Simulation summary

Calculations on the Mg_{Ga}-Mn_{Ga} complex in wurtzite gallium mononitride (charge +1, spin 1, about Cs symmetry, nucleus: Ga with 4 N at 1.92 to 2.04 Å, 3.2 Å from the atom with the most spin, mean of 2 alike) with r2SCAN on HSE06 geometries (remark: the isotropic part lacks core polarization; in a test radical the isotropic part was over 25% off the all-electron value) yield an isotropic ⁶⁹Ga hyperfine coupling a of 27.7 MHz and an axial ⁶⁹Ga hyperfine coupling b (A∥ = a + 2b) of 2.18 MHz.

With ωB97M-V//ωB97X-D3(BJ), we obtain for the gas-phase dissociation AsH2(NiPr2)⁺ → AsH(NiPr2)⁺ + H (remark: not checked against measurements; the ion is at best metastable) a dissociation energy at 0 K of 1.87 eV.

Calculations on one Zr atom replacing one Al atom 1.1 Å under the Al-terminated (110) face of Al3Ti with RPBE on rescaled rev-vdW-DF2 geometries (remark: the same calculation in rev-vdW-DF2 missed its lab check on pure metals) yield a substitution energy (Zr taken from solid Zr, Al returned to solid Al) of 0.44 eV and a segregation energy (from the like site 4.0 Å deep, negative if this site is favored) of 0.00 eV.

Calculations on InAs (F-43m) at 6.25% Hg occupancy of the In site (1.1×10²¹ Hg atoms per cm³) (regular array of uncharged dopant atoms, r2SCAN+rVV10-optimized cell of the undoped host, spin-orbit effects omitted) with r²SCAN (remark: not checked against measurements) yield a band velocity relative to the undoped band's (corrected for the array's band folding, at the Fermi surface) of 1.01, a spectral weight kept by the unfolded band (at the Fermi surface) of 79 %, a share of the band on Hg (at the Fermi surface) of 6.7 % and a share of the band on the replaced atom before doping (at the Fermi surface) of 1.7 %.

With rev-vdW-DF2, we obtain for the reaction Si3H8* + F* → SiH3SiH2SiH2* + HF* on Si-terminated tetragonal MoSi2(112) precovered with 14.5 F per nm² (1.24 nm² cell) (remark: this method missed its lab check on clean surfaces' barriers; the layer has a lower arrangement that the search missed; the barrier may be far too high, as the path may not begin at the reactant's lowest pose; the surface itself rearranges; the layer rearranges into a higher form than its reference, and a lower one may exist; may include a further rebuilding of the surface) an energy of the transition state less that on the clean surface, both relative to the gas of 1.97 eV.

Calculations on Nb4/MoS2 monolayer, freestanding, with 1 in 16 top S atoms vacant with r2SCAN+rVV10 (remark: this method missed its lab check; reactions weren't searched for, so a lower one may exist) yield an energy of a form that breaks surface bonds, relative to the lowest intact form of -3.09 eV.

Calculations on interstitial Si in bixbyite In2O3 (Ia-3) (charge +4, no free-carrier scattering, 1e20 defects/cm³) with PBEsol (partly with r2SCAN force constants) + T-matrix and Boltzmann transport (remark: the same calculation in r2SCAN missed its lab check on dopants that give free carriers; the defect's scattering is probably a little low) yield a reduction of the lattice thermal conductivity at 300 K of 37 % and an added thermal resistivity at 300 K of 46 m K/kW.

Calculations on the Ni_{Si} defect in 3C-carborundum (3C polytype, charge +1, spin 1/2, about C3v symmetry, nucleus: Si with 4 C at 1.87 to 1.91 Å, 3.08 Å from the atom with the most spin, mean of 6 alike) with HSE (remark: the isotropic part lacks core polarization) yield a principal ²⁹Si hyperfine value (smallest in size) of -4.50 MHz, a principal ²⁹Si hyperfine value (middle in size) of -4.97 MHz and a principal ²⁹Si hyperfine value (largest in size) of -5.65 MHz.

With r2SCAN+rVV10, we obtain for the band of the O-H stretch of OH bonded to two Hf (the higher in wavenumber of 2 such; one mode per cell) at the reacting site after the step O-H* + O-MoO2Cl* → (O)2MoO2* + HCl (earlier: MoO2Cl2 binds at O-H and loses Cl as HCl) on hydroxylated (001)-oriented monoclinic HfO2 surface with 7.6 × 10¹⁴ bridging OH/cm² (cell area 1.1 nm²) (remark: the product may have lower forms) a mean length of the stretching bonds of 0.959 Å and a Cartesian force constant between the bond's two atoms (along the bond) of 50.4 eV/Å².

With rev-vdW-DF2//r2SCAN+rVV10, we obtain for Zr(NEtMe)4 adsorbed on bare rutile TiO2(110) (adsorbed without dissociation, 0.65/nm²) (remark: not checked against measurements; partly dissociated, with a bond stretched by over 18%; depends on the slab's thickness; at best metastable, as a reacted form is lower in r2SCAN+rVV10; a bond of the surface opens) an adsorption energy (negative if bound) of -1.43 eV.

Calculations on dissociation of adsorbed CCHCHCHC into adsorbed CHCHC and CHC on the Al-terminated (110) surface of D0₂₃ ZrAl3 with optB88-vdW//rev-vdW-DF2 (remark: the same calculation in rev-vdW-DF2 missed its lab check) yield an activation barrier from the adsorbed reactant of 1.24 eV.

With LAK on r2SCAN geometries, we obtain for a Zn atom (bonded to 4 O; 3.47 Å from the defect) at an O vacancy holding one H (charge +1; as H on metal; the missing O was bonded to 2 Ga and 2 Zn; nearest metals Ga at 1.8 Å, Ga at 1.9 Å, Zn at 2.5 Å, Zn at 2.7 Å and Zn at 3.3 Å) in amorphous In-Ga-Zn oxide (In:Ga:Zn = 1:1:4) (remark: such values missed their lab check; a learned potential made the glass; includes a lasting rearrangement of the glass) a quadrupole coupling C_Q of ⁶⁷Zn of -6.9 MHz.

Calculations on the Ta_{i} defect in hafnium(IV) silicate (I41/amd) with r2SCAN with HSE06 band edges (remark: a lower state may be missing; an unsure finite-size correction; such peaks were too low in GaN) yield an emission peak if radiative (hole capture at charge +2) of 2.61 eV.

With rev-vdW-DF2, we obtain for SiHI2 adsorbed on Si-terminated PtSi(011) (axes b < a < c) precovered with 3.8 CH3 per nm² (surface cell area 1.58 nm²) a net Bader charge on the adsorbate of -0.19 e, a work function change on adsorption of 0.11 eV and a highest harmonic wavenumber of the adsorbate of 2135 cm-1.

With r2SCAN+rVV10, we obtain for the reaction O-Ta(NMe2)4* + OH → O-Ta(NMe2)3(OH)* + NMe2 (ligand's substitution by a radical; following O-H* + Ta(NMe2)5 → O-Ta(NMe2)4* + HNMe2; the grafted Ta is bonded to one O of the surface) on α-cristobalite SiO2(101) with 4.9 single silanols per nm² (1.63 nm² cell) (remark: the saddle may be that of another motion) a zero-point correction to the transition-state energy (relative to the separated reactants) of 0.07 eV.

With r²SCAN, we obtain for an O atom (bonded to 1 In and 2 Ga; 2.43 Å from the defect) at interstitial H (charge -1; as a hydroxyl; nearest metals Ga at 2.4 Å, Ga at 2.6 Å, In at 2.7 Å, Ga at 2.9 Å and In at 2.9 Å) in amorphous In-Ga oxide (In:Ga = 1:2) (remark: not checked against measurements; a learned potential made the glass; metals trap two of the electrons, and in HSE06 such forms are almost never as stable as charge +1; includes a lasting rearrangement of the glass; without the cell's charged background, about 0.2 eV higher per unit of positive charge; with the core hole its sign may differ) an initial-state O 1s binding-energy shift (relative to its element's mean in the defect-free film) of -0.13 eV and an initial-state O 1s binding-energy shift (relative to the same atom without the defect) of 0.26 eV.

With rev-vdW-DF2 on r2SCAN+rVV10 geometries, we obtain for the reaction Te-O + NH3 → Te-NH2 + H-O of one molecule with one Te-O bond in TeO2 glass (at a typical Te–O–Te linkage of 126°, breaking bond 1.99 Å, target Te bonded to 4 O, leaving O to 2 Te) (remark: not checked against measurements; a learned potential made the glass) an energy of the molecule beside the bond before it reacts (relative to the free gas and the empty glass) of -0.26 eV.

With LAK on r2SCAN geometries, we obtain for a Ga atom (bonded to 4 O; 3.57 Å from the defect) at an O vacancy (charge 0; the missing O was bonded to 1 In and 2 Ga; nearest metals Ga at 1.5 Å, In at 1.6 Å, Ga at 2.6 Å, Ga at 3.3 Å and In at 3.4 Å) in amorphous In-Ga oxide (In:Ga = 1:1) (remark: such values missed their lab check; a learned potential made the glass) a quadrupole coupling C_Q of ⁷¹Ga of -20.3 MHz.

With HSE, we obtain for the Sc_{Mg}-Sc_{Mg} complex in periclase (magnesium monoxide) (most stable configuration of each charge state) (remark: not checked against measurements) a relaxation volume (charge +1, Fermi level at the valence band top) of 9.5 Å³ and a relaxation volume (charge +1, Fermi level at the conduction band bottom) of 19.9 Å³.

Calculations on In_i near the a-Al2O3/a-InGa3Zn2O8 interface (5.7 Å into the amorphous InGa3Zn2O8 from interface 2, bonded to 6 O at charge +3, bonded to 1 In + 3 O at charge +1, Fermi level at the VBM of amorphous InGa3Zn2O8, against tetragonal In) with HSE (remark: one site in one model; a hybrid's energy for a metal is a doubtful reference; not checked against measurements) yield a formation energy (charge +2) of -4.32 eV and a formation energy (charge +1) of -1.85 eV.

Calculations on initially bare ZrN(100), after replacing 4.8 N per nm² by 2 O each (0.84 nm² cell) with r2SCAN+rVV10 (remark: a rebuilt layer, which a real surface needn't reach; from a provisional projection) yield a mean ICOHP of the intact back bonds to N before the modification (lifted surface Zr bonded to 3 O of the added atoms) of -3.58 eV and a mean ICOHP of the intact back bonds to N after the modification (lifted surface Zr bonded to 3 O of the added atoms) of -4.99 eV.

With r2SCAN+rVV10, we obtain for the etch step *La + *OH + HBr(g) → *La-Br + H2O(g) (HBr turning OH into H2O; once the site has reacted with 1 HBr) on hexagonal La2O3(0001) with no adsorbates (1.20 nm² surface cell) a calculated gap of the thin slab with its surface states (before the step) of 4.26 eV and a calculated gap of the thin slab with its surface states (after the step, with any gaseous product gone) of 4.08 eV.

With PBEsol on r2SCAN geometries, we obtain for vacancy-mediated migration of Na in iridium monosilicide (Pnma) (substitutional on the Si site, paired with a Si vacancy, b < a < c setting, chemical potentials limited by the elemental phases or spontaneous vacancy formation, competing compounds neglected) (remark: the same calculation in r2SCAN missed its lab check; may not be converged with the cell's size; an upper bound; diffusion in real samples may be far faster) an activation energy of diffusion with equilibrium vacancies (Ir-rich) of 3.07 eV and an activation energy of diffusion with equilibrium vacancies (Si-rich) of 4.52 eV.

Calculations on a Si atom (bonded to 2 O at 1.63 to 1.64 Å and 2 Si at 2.32 to 2.37 Å; 4.4 Å from the defect's centre; 0.5 Å into the Si from the Si/SiO2 interface at the channel's upper face) at interstitial H (charge +1; 1.0 Å into the amorphous SiO2 from the Si/SiO2 interface at the channel's upper face) in a stack of Si(001)/SiO2/ZrO2 stack with r2SCAN ΔSCF on HSE06 geometries (remark: atoms' shifts narrowly missed their lab check; one small model of the interface; the frozen core made Si's shifts 12% too large in test molecules) yield a core-level Si 2p binding-energy shift (relative to the same atom without the defect) of 0.26 eV.